Simulation summary

* antiparallel (AP) bilayer with MgCl<sub>2</sub> above HfS<sub>2</sub> in the sliding transition from initial AbC AcB to final AbC BaC stacking, stacking sequence read from the bottom up, capital letters denote anions, lattice-matched by strain: optB86b-vdW (remark: not checked against measurements) lattice constant 3.617 Å, change in the electrostatic potential step (vacuum above minus below) -15.9 mV, switchable 2D polarization (half the magnitude of the change in the vertical dipole per area) 0.070 pC/m, peak interlayer shear stress (out of AbC AcB stacking) 280 MPa
* ZrSSe/SnS<sub>2</sub> heterobilayer (ZrSSe on top, ordered Se-Zr-S from the bottom) under interlayer sliding from AbC AcB to AbC BaC stacking, stacking sequence read from the bottom up, capital letters denote anions, lattice-matched by strain: r2SCAN+rVV10 (remark: not checked against measurements) lattice constant 3.692 Å, biaxial strain of the SnS2 layer 1.02 %, biaxial strain of the ZrSSe (Se-Zr-S from the bottom) layer -1.09 %, magnitude of the electrostatic potential step across a lone ZrSSe layer on this lattice 0.051 V, change in the electrostatic potential step (vacuum above minus below) -113.6 mV, switchable 2D polarization (half the magnitude of the change in the vertical dipole per area) 0.503 pC/m
* WS<sub>2</sub>, 6 layers, stacked AbA BcB AbA CaC AbA BcB, bottom-up stacking notation, uppercase anions: DFT-LDA (remark: not checked against measurements) lattice constant (fixed at the lone layer's) 3.131 Å, electrostatic potential step (vacuum above minus below) -81.6 mV, out-of-plane 2D polarization (positive upward) -0.723 pC/m
* monolayer α-In<sub>2</sub>Se<sub>3</sub>-type In<sub>2</sub>Se<sub>2</sub>Te whose planes run Se, In, Se, In, Te from the bottom, relaxed from a polar seed structure with metal-anion tetrahedra below and octahedra above: r2SCAN+rVV10 (remark: another form is lower than the polar one) lattice constant 4.144 Å
* 5-layer stack of InSe in AbbA BccB CaaC BccB CaaC stacking, bottom-up stacking notation, uppercase anions: rev-vdW-DF2 (remark: not checked against measurements) lattice constant (fixed at the lone layer's) 4.035 Å, electrostatic potential step (vacuum above minus below) -12.8 mV, out-of-plane 2D polarization (positive upward) -0.113 pC/m
* bilayer of GaSe-type GaInS2 (S-In-Ga-S from the bottom) on SnSe2 sliding from AbC AccA to AbC BaaB stacking, stacking sequence read from the bottom up, capital letters denote anions, lattice-matched by strain: optB86b-vdW (remark: not checked against measurements) lattice constant 3.774 Å, change in the electrostatic potential step (vacuum above minus below) -37.2 mV, switchable 2D polarization (half the magnitude of the change in the vertical dipole per area) 0.165 pC/m
* 4-layer GaS in the AbbA-BccB-AbbA-BaaB stacking order, bottom-up stacking notation, uppercase anions: r2SCAN+rVV10 lattice constant (fixed at the lone layer's) 3.576 Å
* a bilayer of GaSe-type GaInS2 (S-Ga-In-S from the bottom) sliding from AbbA BccB to AbbA CaaC stacking, sites lettered from the bottom, anions in capitals: optB86b-vdW (remark: not checked against measurements) lattice constant (fixed at the lone layer's) 3.724 Å, change in the electrostatic potential step (vacuum above minus below) 11.1 mV, switchable 2D polarization (half the magnitude of the change in the vertical dipole per area) 0.049 pC/m, peak interlayer shear stress (out of AbbA BccB stacking) 342 MPa
* SnSSe/ZrSe<sub>2</sub> heterobilayer (SnSSe on top, ordered Se-Sn-S from the bottom) under interlayer sliding from AbC AcB to AbC BaC stacking, stacking sequence read from the bottom up, capital letters denote anions, lattice-matched by strain: DFT-LDA (remark: not checked against measurements) lattice constant 3.702 Å
* a parallel bilayer of GaSe sliding from AbbA BccB to AbbA CaaC stacking, at -4% biaxial strain, sites lettered from the bottom, anions in capitals: optB86b-vdW (remark: not checked against measurements) lattice constant (fixed at the lone layer's with this strain) 3.622 Å, change in the electrostatic potential step (vacuum above minus below) 40.8 mV, switchable 2D polarization (half the magnitude of the change in the vertical dipole per area) 0.181 pC/m, 2D elastic constant C11 of one layer 96.9 N/m, 2D elastic constant C12 of one layer 28.1 N/m
* α-In<sub>2</sub>Se<sub>3</sub>-type Al<sub>2</sub>SeTe<sub>2</sub> QL, atomic order Se-Al-Te-Al-Te (bottom first), relaxed from a polar seed structure with metal-anion tetrahedra below and octahedra above: DFT (r2SCAN) (remark: not checked against measurements; another form is lower than the polar one) lattice constant 3.975 Å, thickness between its outer atomic planes 6.68 Å, height of the middle anion above the metals' mean 0.408 Å, out-of-plane 2D polarization (positive upward) -12.28 pC/m, electrostatic potential step (vacuum above minus below) -1.387 V
* bilayer of α-In2Se3-type In2Te3 (fourfold side down) on α-In2Se3-type In2Te3 (fourfold side up) sliding from AcBbA BaAcB to AcBbA CbBaC stacking, bottom-up stacking notation, uppercase anions: r2SCAN+rVV10 (remark: not checked against measurements) lattice constant (fixed at the lone layer's) 4.324 Å, magnitude of the electrostatic potential step across a lone α-In2Se3-type In2Te3 layer on this lattice 1.005 V, interlayer binding energy (in AcBbA CbBaC stacking) 14.96 meV/Å², peak interlayer shear stress (out of AcBbA CbBaC stacking) 313 MPa
* bilayer of H-MoSTe (S-Mo-Te from the bottom) sliding from AbA BcB to AbA CaC stacking, bottom-up stacking notation, uppercase anions: r2SCAN+rVV10 lattice constant (fixed at the lone layer's) 3.350 Å
* parallel bilayer of CdI2-type CaCl2 sliding from AbC AbC to AbC BcA stacking, bottom-up stacking notation, uppercase anions: optB86b-vdW (remark: not checked against measurements) lattice constant (fixed at the lone layer's) 4.066 Å, peak interlayer shear stress (out of AbC BcA stacking) 319 MPa
* AbbA BccB-to-AbbA CaaC sliding transition of a parallel GaSe-type AlSe bilayer, bottom-up stacking notation, uppercase anions: optB86b-vdW (remark: not checked against measurements) lattice constant (fixed at the lone layer's) 3.750 Å, change in the electrostatic potential step (vacuum above minus below) 2.2 mV, switchable 2D polarization (half the magnitude of the change in the vertical dipole per area) 0.010 pC/m, 2D elastic constant C11 of one layer 75.1 N/m, 2D elastic constant C12 of one layer 18.1 N/m
* bilayer of GaSe-type Ga2SSe (S-Ga-Ga-Se from the bottom) on H-MoTe2 sliding from AbA BaaB to AbA CbbC stacking, stacking sequence read from the bottom up, capital letters denote anions, lattice-matched by strain: DFT-LDA (remark: not checked against measurements) lattice constant 3.539 Å, change in the electrostatic potential step (vacuum above minus below) 2.1 mV, switchable 2D polarization (half the magnitude of the change in the vertical dipole per area) 0.009 pC/m, sliding barrier (out of AbA BaaB stacking) 24.91 meV per unit cell, sliding barrier per area (out of AbA BaaB stacking) 2.296 meV/Å², sliding barrier (out of AbA CbbC stacking) 8.37 meV per unit cell
* ZrSSe on ZrSe<sub>2</sub> with the S plane at the interface (S-Zr-Se upward), sliding from AbC AbC to AbC BcA stacking, stacking sequence read from the bottom up, capital letters denote anions, lattice-matched by strain: optB86b-vdW (remark: not checked against measurements) lattice constant 3.735 Å, change in the electrostatic potential step (vacuum above minus below) -68.8 mV, switchable 2D polarization (half the magnitude of the change in the vertical dipole per area) 0.305 pC/m
* 1L In<sub>2</sub>SSe<sub>2</sub> (α-In<sub>2</sub>Se<sub>3</sub> prototype, bottom→top Se-In-S-In-Se), relaxed from a polar seed structure with metal-anion tetrahedra below and octahedra above: DFT (PBEsol) (remark: not checked against measurements) lattice constant 3.983 Å, thickness between its outer atomic planes 6.55 Å, height of the middle anion above the metals' mean 0.415 Å, out-of-plane 2D polarization (positive upward) -12.20 pC/m, electrostatic potential step (vacuum above minus below) -1.378 V
* a bilayer of MoSSe (S-Mo-Se from the bottom) on MoSSe (Se-Mo-S from the bottom) sliding from AbA BcB to AbA CaC stacking, at -2% biaxial strain, sites lettered from the bottom, anions in capitals: rev-vdW-DF2 (remark: not checked against measurements) lattice constant (fixed at the lone layer's with this strain) 3.163 Å, change in the electrostatic potential step (vacuum above minus below) 140.7 mV, switchable 2D polarization (half the magnitude of the change in the vertical dipole per area) 0.623 pC/m, 2D elastic constant C11 of one layer 146.8 N/m, 2D elastic constant C12 of one layer 31.5 N/m
* parallel bilayer of CdI2-type PbCl2 sliding from AbC AbC to AbC BcA stacking, bottom-up stacking notation, uppercase anions: optB86b-vdW (remark: not checked against measurements) lattice constant (fixed at the lone layer's) 4.286 Å, peak interlayer shear stress (out of AbC BcA stacking) 413 MPa
* bilayer of GaSe-type GaInTe2 (Te-Ga-In-Te from the bottom) sliding from AbbA BccB to AbbA CaaC stacking, bottom-up stacking notation, uppercase anions: DFT-LDA (remark: not checked against measurements) lattice constant (fixed at the lone layer's) 4.118 Å, change in the electrostatic potential step (vacuum above minus below) 114.4 mV, switchable 2D polarization (half the magnitude of the change in the vertical dipole per area) 0.507 pC/m, sliding barrier (out of AbbA BccB stacking) 29.11 meV per unit cell, sliding barrier per area (out of AbbA BccB stacking) 1.982 meV/Å², sliding barrier (out of AbbA CaaC stacking) 21.67 meV per unit cell